Simulation summary

When MgSe (F-43m) is measured, the band gap is 4.05 eV (zinc blende, 300 K). When zincblende magnesium selenide is calculated with HSE06, the calculated smallest valence-to-conduction band gap at the same k-point is 3.653 eV.

We ran r2SCAN on YLiRb₂I₆ [Fm-3m] and found that its heat of formation is -1.76 eV per atom.

We ran r2SCAN on Pb2MgSnSe4 [P2/m] (+2.25% uniaxial strain along [010]) and found that its lattice constant a is 7.270 angstrom, its lattice constant b is 4.311 angstrom, its unit-cell edge length c is 7.318 angstrom, its density is 6.714 g/cm³, its average nearest-neighbor distance is 2.918 angstrom and its smallest first-neighbour distance of selenium is 2.818 angstrom.

Experiment gives unstrained Cu2ZnSnSe4 (kesterite, I-4) a band gap of 1.0 eV (approximate value). When stannite CZTSe (-2.4% [110] uniaxial strain) is calculated with HSE06, the calculated smallest valence-to-conduction band gap at the same k-point is 0.676 eV, the E(ε) − E(0) is 3.555 meV per atom and the uniaxial stress (+ tensile, − compressive) is -1.982 GPa.

We ran r2SCAN on CdZn3Te4 [P-4m2] (-0.8% biaxial strain in the (001) plane) and found that its strain along the (001) plane normal is 0.906 %.

When NbRu3 [P63/mmc] is calculated with r2SCAN, the density of states within about 0.2 eV of the Fermi energy is 1.266 states/eV per atom.

We ran SevenNet-l3i5 (machine-learned potential) on Al₄GaInN₃P₃ [Cm] (-1.5% [100] uniaxial strain) and found that its V/N is 15.8 A^3/atom.

When GaScAl [P6₃/mmc] is calculated with LDA, the density of states within about 0.2 eV of the Fermi energy is 0.698 states/eV per atom.